Simulation summary

At the r2SCAN+rVV10 level, Cs₃BiF in P2₁/c shows a formation energy of -1.4 eV per atom.